Calculated properties

BeTe₂Zn (P4̄m2, No. 115) ((001)-plane biaxial strain: -1.5%) was studied in WC, where its calculated direct band gap equals 1.991 eV. Within HSE06 hybrid DFT, Ge₂La₄SSe (Cmmm, No. 65) is found to have an elastic Debye temperature θ_D of 281.7 K. 1T-HfS2 (P-3m1) was studied in r²SCAN+D3(BJ), where its mean atomic volume equals 22.2 Å³ per atom. Within r2SCAN meta-GGA, LaNO₂Ti (I2₁2₁2₁, No. 24) (ε_biax = +3% in the (001) plane, all other strains zero) is found to have a calculated band gap of 1.64 eV. Within AM05, CGe₂Si₁₁ (Imm2, No. 44) ((100)-plane biaxial strain: +2.4%) is found to have an electronic density of states near the Fermi level (within about 0.4 eV) of 0.073 states/eV per atom. beta-NbRu was studied in r²SCAN+SOC, where its electronic density of states near the Fermi level (within about 0.2 eV) equals 1.568 states/eV per atom. ZrRh6Al (P4/mmm) (-2% biaxial strain in the (001) plane) was studied in SevenNet-0 (machine-learned potential), where its energy relative to the unstrained structure equals 4.905 meV/atom and its ⟨σ_∥⟩ (tension positive) equals -2.799 GPa. Ca₄CdSn₂ (R3̄m, No. 166) was studied in PET-OMat-S (machine-learned potential), where its ΔE_f equals -0.59 eV per atom. Within HISS, AlCu₈ (I4/mmm, No. 139) is found to have an electronic density of states near the Fermi level (within about 0.2 eV) of 0.232 states/eV per atom. Within rVV10, AlIn₂Mn₅ (I4/mmm, No. 139) is found to have a lowest zone-center optical phonon frequency (negative if imaginary) of 106.0 1/cm. Within HSE06 hybrid DFT, Sc4BiSe3 (Cmmm) (remark: doubtful: it includes the strain energy of another functional's geometry) is found to have an energy difference ΔE with respect to the I4/mmm ordered configuration of -25.66 meV/atom. Within HSE06 hybrid DFT, AlIrLiNb (F4̄3m, No. 216) is found to have a mean atomic volume of 14.3 Å³ per atom. Within TASK, ordered BeS₀.₅Se₀.₅ (I4̄2d, No. 122) (remark: doubtful) is found to have a CBM effective mass of 0.34 m_e. NbPt2SSe5 (Cm) was studied in r²SCAN+D3(BJ), where its electronic density of states near the Fermi level (within about 0.2 eV) equals 0.419 states/eV per atom. Within MACE-MPA-0 (machine-learned potential), Fe₃Ta₂V (P6₃/mmc, No. 194) is found to have a lowest zone-center optical phonon frequency (negative if imaginary) of 60.30 1/cm. Within HSE06 hybrid DFT, Mg3PdAu5Zn3 (Imm2) is found to have an electronic density of states near the Fermi level (within about 0.4 eV) of 0.225 states/eV per atom. AuEuGeZn₂ (I4mm, No. 107) was studied in PET-OMat-S (machine-learned potential), where its single-crystal elastic constant C44 equals 30.38 GPa, its Poisson's ratio ν_H in the Hill approximation equals 0.328, its longitudinal sound speed in the polycrystalline material equals 3.334 km s⁻¹, its transverse sound velocity v_t of the polycrystalline aggregate equals 1.688 km s⁻¹ and its elastic Debye temperature θ_D equals 206.1 K. Within GLLB-SC, Li3TaO4 (Pmn21) (at 7.5 GPa) is found to have a CBM effective mass of 1.15 m_e. Within r2SCAN meta-GGA, CuInSn (R3m) is found to have a D_calc of 7.652 g/cm³, an average distance from each atom to its closest neighbor of 2.720 angstrom, a cell parameter a of 3.422 angstrom, a lattice parameter c of 19.08 angstrom and a mean distance between the copper site and the 12 closest atoms of 3.071 angstrom. Within vdW-DF2, Al₆N₅Sb (R3, No. 146) is found to have a single-crystal elastic constant C13 of 59.38 GPa, a single-crystal elastic constant C33 of 236.2 GPa, a single-crystal elastic constant C44 of 67.12 GPa, a Poisson's ratio ν_H in the Hill approximation of 0.244, a longitudinal sound speed in the polycrystalline material of 7.827 km s⁻¹ and a transverse sound velocity v_t of the polycrystalline aggregate of 4.554 km s⁻¹. BaSr2MgTe4 (P2/m) (P2/m order with 46% unlike pairs) was studied in HSE06 hybrid DFT, where its cell parameter a equals 8.126 angstrom, its unit cell dimension b equals 4.674 angstrom, its lattice parameter c equals 8.131 angstrom, its D_calc equals 4.834 g/cm³ and its average distance from each atom to its closest neighbor equals 3.244 angstrom. Within r²SCAN+D3(BJ), SeTeW (C2/m, No. 12) (C2/m ordering, 65% unlike pairs) is found to have a mean atomic volume of 23.2 Å³ per atom. In4GaAlN3As3 (Cm) was studied in optB88-vdW, where its electronic density of states near the Fermi level (within about 0.4 eV) equals 0.172 states/eV per atom. Within DFT-LDA, Li₈O₁₆Se₃W (P2, No. 3) (remark: doubtful) is found to have a m_h* (harmonic average over directions) of 3.558 m_e. Within DFT (PBEsol), AuIn₃Pt₂Y₃ (P6̄2m, No. 189) (remark: without LO-TO splitting) is found to have a highest phonon wavenumber at q = 0 (without LO–TO splitting) of 183 1/cm. Within r2SCAN meta-GGA, BaO₆RhTa (P312, No. 149) is found to have a lowest zone-center optical phonon frequency (negative if imaginary) of 64.66 1/cm. Within rSCAN, IrRu₂Ti₃ (I4/mmm, No. 139) (I4/mmm ordering, 67% unlike pairs) is found to have an electronic density of states near the Fermi level (within about 0.4 eV) of 0.909 states/eV per atom. Within SCAN, Ba2SrCaTe4 (P2/m) is found to have a mean atomic volume of 39.3 Å³ per atom. BaHfO₆ScSr (F4̄3m, No. 216) was studied in SevenNet-0 (machine-learned potential) (remark: without LO-TO splitting), where its highest phonon wavenumber at q = 0 (without LO–TO splitting) equals 723 1/cm. BaFeNiO₅Y (P4mm, No. 99) was studied in DFT-LDA (remark: doubtful), where its electronic density of states near the Fermi level (within about 0.2 eV) equals 0.552 states/eV per atom, its spin polarisation of the electronic states near the Fermi level equals -13.71 % and its largest on-site spin moment equals 3.017 μB. Within MACE-MPA-0 (machine-learned potential), corundum-type Mg₄O₉Ta₂ (P3̄c1, No. 165) (ε_biax = +1.5% in the (0001) plane, all other strains zero) is found to have an energy relative to the unstrained structure of 5.553 meV/atom and a ⟨σ_∥⟩ (tension positive) of 5.141 GPa. Within MACE-MPA-0 (machine-learned potential), ordered Ba₀.₂₅Ca₀.₇₅Se (Cmmm, No. 65) (using the BaCa₃S₄ cell parameters) is found to have a B_0 of 72 GPa.